Simulation summary

At the PBE0-D3(BJ)//ωB97X-D3(BJ) level, the gas-phase dissociative ionization e⁻ + TiCl3(OPh) → TiCl3⁺ + OPh + 2 e⁻ (remark: not checked against measurements) shows a thermochemical threshold energy at 0 K of 12.14 eV.

At the RPBE//rev-vdW-DF2 level, the elementary step NH3* + F* ⟶ NH2* + HF* on F-precovered Mo(321) at 7.2 F per nm² (slab area 1.11 × 10⁻¹⁴ cm² per cell) shows an activation barrier from the separately adsorbed reactants of 1.40 eV and an energy of the transition state less that on the clean surface, both relative to the gas of 0.93 eV.

At the optB86b-vdW level, parallel-stacked bilayer MoS2 in AbA BcB registry (in-plane lattice strained +2% along both axes, site letters run upward, cations lowercase and anions uppercase) (remark: not checked against measurements) shows a valence band maximum relative to the vacuum above of -5.586 eV and a conduction band minimum relative to the vacuum above of -4.737 eV.

According to RPBE//r²SCAN+rVV10, the reaction GeH4(g) → GeH3* + H* (dissociative adsorption) at the two atoms of one dimer (bare Si and bare Si) on clean Si0.75Ge0.25(001)-2×1, strained to the lattice of Si (−1.0%) (2.36 nm² cell) (remark: r2SCAN+rVV10 missed its lab check on barriers; one random arrangement of the alloy) has an activation barrier (from the adsorbed state) of 0.39 eV, a transition-state energy (relative to the separated reactants) of 0.40 eV and a reverse barrier of 2.12 eV.

According to DD-PBE0 on r²SCAN geometries, an added Al atom in a-Si4O5N2 (charge state q = 0, lowest-energy site per supercell, averaged over supercells) (remark: not checked against measurements; a learned potential made the glass; charge or spin leaves the guest in some cells) has a solution energy (against a free Al atom) of -3.22 eV.

At the r²SCAN+rVV10//rev-vdW-DF2 level, CH3N(CH2)CH3(ads) → CH3N(CH2)CH2(ads) + H(ads) on the Pt(111) surface (remark: the same calculation in rev-vdW-DF2 missed its lab check) shows an activation barrier from the adsorbed reactant of 0.77 eV.

According to DFT-PBEsol, the band of the torsion of OH2 bonded to Hf (3 modes per cell) on hydroxylated monoclinic HfO2(-111), with 2.3 terminal OH, 2.3 bridging OH and 2.3 H2O per nm² (1.3 nm² cell) (remark: not checked against measurements) has an infrared intensity (per cell, field normal to the surface) of 30 km/mol.

At the rev-vdW-DF2 level, the reaction Ru(acac)* + H* → Ru* + Hacac* on Ru/Si-terminated CsCl-type RuSi(110) (Hacac: acetylacetone (enol), acac: acetylacetonate) (remark: this method puts whole depositions too far uphill) shows a reaction energy (each species adsorbed separately) of 0.83 eV.

At the scalar-relativistic Hartree-Fock level, a pair of neutral Y and Nb atoms in vacuum (different orbitals for different spins, lowest state found) (remark: unlike r2SCAN's) shows a net number of unpaired spins (0.3 Å apart) of 2, a net number of unpaired spins (1.3 Å apart) of 2, a net number of unpaired spins (1.4 Å apart) of 2, a net number of unpaired spins (1.5 Å apart) of 2, a net number of unpaired spins (1.6 Å apart) of 2 and a net number of unpaired spins (1.8 Å apart) of 2.

At the transition-state theory on ωB97M-V//r²SCAN+rVV10 level, MoO2Cl2 adsorbed on a full inhibitor layer of (dimethylamino)trimethylsilane (bound by SiMe3(NMe2) + H* → SiC3H9* + C2H7N; 3.4 per nm²), less one molecule per cell, on amorphous InGaZnO4 film surface with an areal OH density of 6.9/nm² (at a gas pressure of 10 Pa, in a 1.16 nm² simulation cell) (remark: not checked against measurements; one patch of a glass that a learned potential made; the slab has a lower form; with estimated vibrations) shows a log10 of the equilibrium fractional coverage by the intact molecule, ignoring reactions (400 °C) of -3.4.

According to r²SCAN+rVV10, initially bare RuAl(110), after adsorbing 4.0 S per nm² (1.00 nm² cell) (remark: r2SCAN+rVV10's magnetism here may be an artefact) has a mean Bader charge before the modification (surface Al bonded to 2 S of the added atoms) of 1.72 e, a mean Bader charge after the modification (surface Al bonded to 2 S of the added atoms) of 2.17 e, a mean length of the intact back bonds to Ru before the modification (surface Al bonded to 2 S of the added atoms) of 2.574 Å and a mean length of the intact back bonds to Ru after the modification (surface Al bonded to 2 S of the added atoms) of 2.608 Å.

At the transition-state theory on HSE06-D3(BJ)//r²SCAN+rVV10 level, the reaction O-BCl2* + NH3 → O-BCl(NH2)* + HCl (co-reactant's ligand exchange; following O-H* + BCl3 → O-BCl2* + HCl; the grafted B is bonded to one O of the surface) on α-cristobalite SiO2(101) with single silanols (one OH per surface Si) at 4.9 per nm² (slab model with a 1.63 nm² lateral cell) (remark: r2SCAN+rVV10 missed its lab check on barriers; the products lie above the transition state) shows a log10 of the rate constant of crossing the barrier in s⁻¹ (from the adsorbed state, 100 °C) of 0.4, a log10 of the rate constant of crossing the barrier in s⁻¹ (from the adsorbed state, 200 °C) of 3.2, a log10 of the rate constant of crossing the barrier in s⁻¹ (from the adsorbed state, 300 °C) of 5.0 and a log10 of the rate constant of crossing the barrier in s⁻¹ (from the adsorbed state, 400 °C) of 6.2.